First-principles data

When tetragonal Mg24CdZn4Ni3O32 [I4/mmm, tetragonal] is calculated with r2SCAN+U, the B0 is 172 GPa.
When tetragonal MnPt5Sb [P4/mmm, tetragonal] is calculated with r2SCAN, the B0 is 196 GPa.
When AgVTeO6 [P-31c] is calculated with r2SCAN, the B0 is 86 GPa.
When monoclinic ScTi2O5 [C2/c, monoclinic] is calculated with r2SCAN, the B0 is 198 GPa.
We ran r2SCAN on rhombohedral Sm2Rh3Ge [R-3m, rhombohedral] and found that its B0 is 144 GPa.
When triclinic MgSc7Cr8Te8O48 [P-1, triclinic] is calculated with r2SCAN+U, the B0 is 172 GPa.
When orthorhombic PrNi2Ga3 [Cmcm, orthorhombic] is calculated with r2SCAN, the B0 is 114 GPa.
We ran r2SCAN on cubic HfW2O8 and found that its B0 is 102 GPa. In the lab, it shows a bulk modulus of 69 GPa (α, 298 K).
When Sc5GeS4 [I4/m] is calculated with r2SCAN+rVV10, the B0 is 101 GPa.
We ran r2SCAN on orthorhombic Sc5Sn [Cmcm, orthorhombic] and found that its B0 is 65 GPa.
When orthorhombic Zn2NI [Pnma, orthorhombic] is calculated with r2SCAN+rVV10, the B0 is 68 GPa.
We ran r2SCAN on hexagonal Rh7B3 [P63mc, hexagonal] and found that its B0 is 258 GPa.
We ran r2SCAN on rhombohedral UHfZr2N4 [R3m, rhombohedral] and found that its B0 is 247 GPa.
We ran r2SCAN on rhombohedral Rb6OBr4 [R-3c, rhombohedral] and found that its B0 is 13 GPa.
We ran r2SCAN on hexagonal Ti2P [P-62m, hexagonal] and found that its B0 is 166 GPa.
We ran r2SCAN on monoclinic Pb3(AsO4)2 [P21/c, monoclinic] and found that its B0 is 48 GPa.
We ran r2SCAN on orthorhombic Na2Ir2O7 [Imma, orthorhombic] and found that its B0 is 119 GPa.
When monoclinic Ca8CrMo15O32 [C2/m, monoclinic] is calculated with r2SCAN+U, the B0 is 143 GPa.
When orthorhombic Rb2Bi3 [Immm, orthorhombic] is calculated with r2SCAN, the B0 is 23 GPa.
When tetragonal HeBa3In2O6 [I4/mmm, tetragonal] is calculated with r2SCAN+rVV10, the B0 is 103 GPa.
When monoclinic In2Se5 [Cc, monoclinic] is calculated with r2SCAN+rVV10, the B0 is 21 GPa.
We ran r2SCAN+U+rVV10 on tetragonal CrO(PO4) [P4/n, tetragonal] and found that its B0 is 55 GPa.
When trigonal NiIn2Se4 [P-3m1, trigonal] is calculated with r2SCAN+rVV10, the B0 is 36 GPa.
When rhombohedral CuPt7N16 [R-3, rhombohedral] is calculated with r2SCAN, the B0 is 282 GPa.
When cubic TiTaRu2 [Fm-3m, cubic] is calculated with r2SCAN, the B0 is 252 GPa.
When orthorhombic Ag3SbS4 [Pmn21, orthorhombic] is calculated with r2SCAN, the B0 is 51 GPa.
We ran PBEsol on tetragonal Ga2AsSe [P4/mmm, tetragonal] and found that its B0 is 78 GPa.
When monoclinic Ca4Al2Si2O11 [C2, monoclinic] is calculated with r2SCAN+rVV10, the B0 is 158 GPa.
When triclinic Pb27PdTi2O33 [P1, triclinic] is calculated with r2SCAN+rVV10, the B0 is 33 GPa.
We ran r2SCAN on cubic Hf6Co7Al16 [Fm-3m, cubic] and found that its B0 is 144 GPa.
When orthorhombic Ba2Sc2O5 [Ima2, orthorhombic] is calculated with r2SCAN+rVV10, the B0 is 111 GPa.
We ran r2SCAN on tetragonal Ba2AgInO4 [P4/mmm, tetragonal] and found that its B0 is 88 GPa.